According to r2SCAN+rVV10, the reaction 1/2 Br2(g) → Br(surface) on bare W(110) following bromine adsorption, 7.1 × 10¹⁴ cm⁻² Br added (A = 0.85 nm² per surface cell) (remark: this method missed its lab check) has a mean reaction energy (from zero up to this coverage) of -2.69 eV and a mean reaction energy (from 4.7 per nm² up to this coverage) of -2.30 eV.

At the HSE06//r2SCAN+rVV10 level, the reaction O(surface) + F2(g) → 2 F(surface) + 1/2 O2(g) on TiO₂-terminated (001) face of tetragonal SrTiO₃, bare to begin with, after each of 7.4 O per nm² is replaced by 2 F (A = 1.21 nm² per surface cell) (remark: not checked against measurements; a rebuilt layer, which a real surface needn't reach; the slab may be too thin) shows a mean reaction energy (from zero up to this coverage) of -5.31 eV.